The band of the C-H stretch of CH3 bonded to N (the 3rd highest in wavenumber of 3 such; one mode per cell) at the reacting site after the step Hf(NMe2)4 → Hf(NMe2)3* + NMe2* on unpassivated Ge(100) reconstructed into asymmetric dimers with p(2×2) periodicity (supercell cross-section 1.3 nm²) was studied in r²SCAN+rVV10 (remark: the product may have lower forms), where its harmonic frequency ω equals 2851 1/cm, its anharmonicity-corrected wavenumber (Morse model) equals 2722 1/cm and its harmonic wavenumber with deuterium substituted for hydrogen equals 2063 1/cm.

The band of the Si-N stretch of NH2 bonded to Hf and Si (mixed with the motion of the slab's own bonds; symmetric Si-N stretch of N bonded to Hf and two Si; 5 modes per cell) at the reacting site after the step N-HfCl2(NH2)* + NH3 → N-HfCl(NH2)2* + HCl (earlier: HfCl4 binds at N-H and loses Cl as HCl, then NH3 replaces the grafted group's Cl with NH2, releasing HCl) on β-Si3N4(0001) covered with NH2 (6.0 nm⁻²) and NH (6.0 nm⁻²) (supercell cross-section 1.5 nm²) was studied in r²SCAN+rVV10 (remark: such values missed their lab check in r2SCAN+rVV10; the product may have lower forms; less sure, as it couples to atoms that were held), where its intensity-weighted mean harmonic frequency equals 821 1/cm and its harmonic wavenumber with deuterium substituted for hydrogen equals 766 1/cm.

The nitrogen-vacancy pair (N(S)–V(S)) in 2H-molybdenum(IV) sulfide (2H polytype, at the measured lattice, charge 0, Cs but nearly C3v symmetry, local vibrational mode: the 2nd highest of 3) was studied in PBEsol, where its harmonic frequency ω equals 679 1/cm.

The band of the rock of CH3 bonded to C (mixed with the rock of CH2 bonded to C and O; the 3rd highest in wavenumber of 3 such; 3 modes per cell) at the reacting site after the step O-H* + Hf(OEt)4 → O-Hf(OEt)3* + EtOH on hydroxylated α-cristobalite SiO2(101) (single silanols, 4.9 OH/nm²) (supercell cross-section 1.6 nm²) was studied in r²SCAN+rVV10 (remark: such values missed their lab check in r2SCAN+rVV10; the product may have lower forms), where its intensity-weighted mean harmonic frequency equals 802 1/cm and its harmonic wavenumber with deuterium substituted for hydrogen equals 586 1/cm.

The band of the antisymmetric C-H stretch of CH3 bonded to C (mixed with the antisymmetric C-H stretch of CH2 bonded to C and Zn; 3 modes per cell) at the reacting site before the step O-H* + O-ZnEt* → (O)2Zn* + C2H6 (earlier: ZnEt2 binds at O-H and loses Et as C2H6) on amorphous InGaZnO4 with 6.9 OH per nm² (1.2 nm² cell) was studied in rev-vdW-DF2 (remark: such values missed their lab check in r2SCAN+rVV10; one small patch, and a learned potential made the glass), where its intensity-weighted mean harmonic frequency equals 2984 1/cm.

The band of the umbrella of CH3 bonded to C (one mode per cell) at the reacting site before the step Et* + H* → C2H6 (earlier: C2H6 dissociates at a bond to H) on clean Ir(111) (supercell cross-section 1.0 nm²) was studied in r²SCAN+rVV10 (remark: such values missed their lab check in r2SCAN+rVV10), where its harmonic frequency ω equals 1369 1/cm.

Ga on Ti's site next to interstitial H in rutile TiO2 (space group P42/mnm) (charge 0, C1 symmetry, local vibrational mode: the 2nd highest of 2, a bend or wag of H across its bond to O) was studied in r²SCAN (remark: the perfect host has unstable modes in r2SCAN), where its harmonic frequency ω equals 1066 1/cm and its ¹⁸O-labelled mode wavenumber in the harmonic approximation (label replacing one ¹⁶O at 0.98 Å from the H of the defect) equals 1064 1/cm.

Within rev-vdW-DF2, the band of the antisymmetric Mo-Cl stretch of Cl bonded to Mo (mixed with the motion of the slab's own bonds; 2 modes per cell) at the reacting site after the step Si-H* + MoOCl4 → Si-MoOCl3* + HCl on Si(100)-(2×1), with one H on each dimer atom (1.2 nm² cell) (remark: the product may have lower forms; less sure, as it couples to atoms that were held) is found to have an intensity-weighted mean harmonic frequency of 370 1/cm.

Within rev-vdW-DF2, the band of the antisymmetric N-C stretch of CH3 bonded to N (mixed with the rock of CH3 bonded to N; the lower in wavenumber of 2 such; 3 modes per cell) at the reacting site after the step Hf(NMe2)4 → Hf(NMe2)3* + NMe2* on GaN(10-10) (bare) (supercell cross-section 1.0 nm²) (remark: the product may have lower forms) is found to have an intensity-weighted mean harmonic frequency of 1025 1/cm.

Within rev-vdW-DF2, the band of the bend of OH bonded to two Al (mixed with the rock of CH3 bonded to Si; the 3rd highest in wavenumber of 3 such; 3 modes per cell) at the reacting site before the step O-SiMe3* + AlMe3 → O-AlMe2* + SiMe4 (earlier: SiMe3(NMe2) binds at O-H and loses NMe2 as HNMe2) on hydroxylated α-Al2O3(0001) slab bearing 15.3 bridging OH per square nanometer of surface (supercell cross-section 1.4 nm²) (remark: such values missed their lab check in r2SCAN+rVV10) is found to have an intensity-weighted mean harmonic frequency of 814 1/cm.

The band of the rock of CH3 bonded to In (the higher in wavenumber of 2 such; one mode per cell) at the reacting site after the step InMe3 → InMe2* + Me* on clean Ru(0001) (supercell cross-section 1.0 nm²) was studied in rev-vdW-DF2 (remark: such values missed their lab check in r2SCAN+rVV10; the product may have lower forms), where its harmonic frequency ω equals 703 1/cm.

Within RPBE at r²SCAN's lattice, the nitrogen-zinc pair (N(O)–Zn(i)) in wurtzite zinc(II) oxide (space group #186) (charge +1, C1 symmetry, local vibrational mode: the highest of 3 found about its light atoms, mainly a stretch of Zn-N) (remark: its lab check passed, but had no case like this) is found to have a harmonic frequency ω of 653 1/cm.

Within PBEsol, the band of the antisymmetric Hf-N stretch of N bonded to two C and Hf (mixed with the rock of CH3 bonded to N; skeletal bend at N bonded to two C and Hf; 2 modes per cell) at the reacting site after the step O-H* + Hf(NMe2)4 → O-Hf(NMe2)3* + HNMe2 on AlN(10-10), with one OH on each top Al and one H on each top N (0.9 nm² cell) (remark: the product may have lower forms) is found to have an intensity-weighted mean harmonic frequency of 507 1/cm.

N on O's site next to a vacancy of Y in cubic Y2O3 (space group Ia-3) (charge 0, C1 symmetry, local vibrational mode: the only one, mainly a stretch of O-N) was studied in PBEsol at r²SCAN's lattice (remark: its lab check passed, but had no case like this), where its harmonic frequency ω equals 1444 1/cm.

Within PBEsol, the band of the antisymmetric deformation of CH3 bonded to N (the higher in wavenumber of 2 such; 2 modes per cell) at the reacting site after the step SiMe3(NMe2) → SiMe3* + NMe2* on clean W(110) (supercell cross-section 1.1 nm²) (remark: such values missed their lab check in r2SCAN+rVV10; the product may have lower forms) is found to have an intensity-weighted mean harmonic frequency of 1407 1/cm.

The hafnium-oxygen pair (Hf(La)–O(i)) in A-lanthanum(III) oxide (charge +1, at a 6-fold site of O, C1 symmetry, local vibrational mode: the only one found about its light atoms, mainly a stretch of O-O) was studied in r²SCAN (remark: its lab check passed, but had no case like this), where its harmonic frequency ω equals 914 1/cm, its ¹⁸O-labelled mode wavenumber in the harmonic approximation (label replacing the ¹⁶O of the defect) equals 887 1/cm and its harmonic wavenumber after ¹⁶O → ¹⁸O isotope substitution at an O site 1.46 Å from the defect O atom equals 889 1/cm.

The band of the twist of NH2 bonded to two Hf (mixed with the wag of NH2 bonded to two Hf; one mode per cell) at the reacting site before the step N-H* + SiMe3(NMe2) → N-SiMe3* + HNMe2 on aminated monoclinic HfO2(001) with surface densities of 3.8 bridging NH2/nm² and 3.8 bridging OH/nm² (supercell cross-section 1.1 nm²) was studied in PBEsol (remark: such values missed their lab check in r2SCAN+rVV10; less sure, as it couples to atoms that were held), where its harmonic frequency ω equals 664 1/cm.

The band of the Hf-Cl stretch of Cl bonded to Hf (mixed with the Cu-O stretch of O bonded to three Cu and Hf; one mode per cell) at the reacting site after the step HfCl4 → HfCl3* + Cl* on Cu2O(111) (bare) (supercell cross-section 1.2 nm²) was studied in PBEsol (remark: such values missed their lab check in r2SCAN+rVV10; another termination may be more stable; the product may have lower forms; less sure, as it couples to atoms that were held), where its harmonic frequency ω equals 369 1/cm.

The hydrogen-hydrogen pair (H(i)–H(i)) in tetragonal stannous oxide (charge +2, C1 symmetry, local vibrational mode: the highest of 6, mainly a stretch of O-H) was studied in RPBE at r²SCAN's lattice (remark: the structure may be metastable in r2SCAN), where its harmonic frequency ω equals 3334 1/cm.

Within RPBE at r²SCAN's lattice, the sulfur-silicon pair (S(C)–Si(C)) in 4H-silicon carbide (4H polytype, charge 0, C1 symmetry, local vibrational mode: the highest of 3, in a phonon gap) (remark: its lab check passed, but had no case like this) is found to have a harmonic frequency ω of 675 1/cm.

Within r²SCAN+rVV10, a gain peak (mostly the rock of CH3 bonded to C) in the infrared difference spectrum (after less before, reacting groups only, field normal to the surface, 20 cm-1 line width) of the step ZnEt2 → ZnEt* + Et* on clean Mo(110) (supercell cross-section 1.1 nm²) (remark: such values missed their lab check in r2SCAN+rVV10; the product may have lower forms) is found to have a harmonic frequency ω of 1143 1/cm.

Within PBEsol, the band of the umbrella of CH3 bonded to Si (3 modes per cell) at the reacting site after the step SiMe3Cl → SiMe3* + Cl* on TiN(100) (bare) (supercell cross-section 1.2 nm²) (remark: such values missed their lab check in r2SCAN+rVV10; the product may have lower forms) is found to have an intensity-weighted mean harmonic frequency of 1241 1/cm.

Within HSE06 at r²SCAN's lattice, Sc on Mg's site next to interstitial H in MgO (space group Fm-3m) (charge 0, C3v symmetry, local vibrational mode: the 2nd highest of 2, 2-fold degenerate) is found to have a harmonic frequency ω of 1593 1/cm.

Within r²SCAN, the magnesium-hydrogen pair (Mg(B)–H(i)) in c-boron nitride (charge -2, Cs symmetry, local vibrational mode: the 3rd highest of 3, a bend or wag of H across its bond to B) is found to have a harmonic frequency ω of 1766 1/cm.